With MS2, we obtain for PbHfSe3 (lead hafnium selenide) in No. 221 a formation energy of -0.68 eV/atom. Calculations on AsSe2 in No. 164 with PBEsol (remark: doubtful) yield a mean Fermi velocity of 7.622 10⁵ m/s.